Calculated properties

Formula, Symmetry, Case, Theory, Remark, Result
C6H6O4, P2_1/m, "(10-1) facet, top layer O (out of CO2), then O, H, CO (out of CO2) and C2H, from the bulk band edges", HSE06, -, electron affinity (EA) 2.74 eV
Rb2SiF6, Fm-3m, "(110) facet, top layer 2 F, then Rb2SiF2", r2SCAN, -, offset of occupied surface levels above the VB edge 0.42 eV; empty surface state depth below E_C 0.16 eV; directionally averaged tensile surface stress 0.1 N/m
Pb4ZrTi3O12, I4mm, "Zr on Ti's site, site 2a at 0 0 0.77, in the growth that favours it most", r2SCAN with HSE06 band edges, -, formation energy with the Fermi level at midgap 0.00 eV
CdGa4Sb4Se, R3m, substitutional indium on the cadmium site, r2SCAN+rVV10 with HSE06 band edges, -, donor level (0/+) above E_v 0.79 eV; donor level (0/+) below E_c 0.01 eV
RbYO2, R-3m, "(10-14) facet, top layer O, then RbY, from the bulk band edges", r2SCAN, -, ionisation energy 3.99 eV
Mg3V2O8, Cmce, "(010) facet, top layer half a layer of MgO2, then VO2, from the bulk band edges", HSE06, -, electron affinity (EA) 4.60 eV
monoclinic SrBiO3, -, -, r2SCAN, -, closest Bi–O contact distance 2.12 angstrom; closest Sr–O contact distance 2.50 angstrom
Cu2MnGeS4, Pmn2_1, "(010) facet, top layer 2 S, then 2 Cu, from the bulk band edges", HSE06, -, ionisation energy 5.86 eV
tetragonal Mo5Si3, -, dilute limit of Pt doping, r2SCAN, it replaces Si, ΔH_sol at saturation 0.79 eV; relaxation volume ΔV_rel 4.3 Å³ per solute atom
ZnBe3Se4, P-43m, beryllium self-interstitial, HSE06, -, double acceptor level (2-/-) above E_v 3.10 eV; double acceptor level (2-/-) below E_c 0.46 eV
ZrSiO4, I41/amd, O vacancy, r2SCAN, -, metastable double donor level (+/2+) above E_v 2.68 eV; metastable donor level (0/+) above E_v 2.23 eV
α-quartz SiO2, -, "gold hopping between interstitial positions, q=-1", RPA+ on HSE06's orbitals, this method missed its lab check, energy barrier to migration along [0 0 1] 0.40 eV
Cr3Si-type Ti3Pt, -, "neutral vacant platinum site, μ_Pt at the Pt-rich limit", r2SCAN, -, defect formation energy 5.69 eV
ordered Mg0.5Hg0.25Zn0.25S, I-42m, "substitutional aluminum on the magnesium site, growth conditions giving the lowest defect formation energy", r2SCAN with HSE06 band edges, further charges may be stable, defect formation energy of the +1 charge state for E_F at the valence band edge -1.64 eV; defect formation energy of the -1 charge state for E_F at the valence band edge 4.49 eV
Dy2Mo3Si4, P2_1/c, "(010) facet, top layer DyMo, then Si", r2SCAN, -, directionally averaged tensile surface stress 2.1 N/m
Fe2Pd3Au, P4/mmm, "(100) facet, top layer Fe2Au, then 3 Pd", r2SCAN, -, WF 4.38 eV
layered perovskite La2Ti2O7, P2_1, "(100) facet, top layer TiO2, then TiO, from the bulk band edges", r2SCAN, -, ionisation energy 6.19 eV
SiSe2, P2_1/c, "selenium-on-silicon antisite defect, Wyck. 4e, frac. coords 0.34 0.15 0.72, defect's lowest-energy growth limit", r2SCAN+rVV10 with HSE06 band edges, -, defect formation energy of the +2 charge state for E_F at the valence band edge 0.43 eV; defect formation energy of the +1 charge state for E_F at the valence band edge 0.74 eV; defect formation energy of the 0 charge state for E_F at the valence band edge 1.21 eV; defect formation energy of the -1 charge state for E_F at the valence band edge 3.20 eV; defect formation energy of the -2 charge state for E_F at the valence band edge 5.72 eV
Ba2MgBi2, Cmc2_1, "vacant bismuth site, 4a (0, 0.44, 0.79)", r2SCAN+rVV10 with HSE06 band edges, -, emission FWHM at 300 K for electron capture in charge state +2 0.24 eV
Ca6HfO8, Fm-3m, "substitutional promethium on the calcium site, growth conditions giving the lowest defect formation energy", r2SCAN with HSE06 band edges, further charges may be stable, defect formation energy of the +1 charge state for E_F at the valence band edge -4.10 eV; defect formation energy of the -1 charge state for E_F at the valence band edge 6.87 eV; defect formation energy of the -2 charge state for E_F at the valence band edge 12.79 eV
β-Si3N4, -, "iron hopping between interstitial positions, q=0, unpaired electrons: 2", RPA+ on r2SCAN's orbitals, this method missed its lab check, energy barrier to migration along [0 0 1] 0.47 eV
trigonal Se, P3121, "interstitial H, in the growth that favours it most", r2SCAN+rVV10 with HSE06 band edges, -, formation energy with the Fermi level at midgap 1.65 eV
zinc-blende Si0.5Ge0.5, -, "substitutional phosphorus on the germanium site paired with a vacant germanium site, long-range-ordered alloy", HSE06, P_Ge–v_Ge(0) can rearrange into a lower defect; P_Ge–v_Ge can rearrange into a lower defect; v_Ge(-1) can rearrange into a lower defect, "association energy ((P_Ge-Vac_Ge)⁰ formed from P_Ge⁺ + Vac_Ge⁻, > 0 is attractive) 0.53 eV"
m-HfO2, -, substitutional calcium on the hafnium site paired with an interstitial fluorine atom, HSE06, Ca_Hf–F_i can rearrange into a lower defect, total spin moment for q = -3 0 Bohr magnetons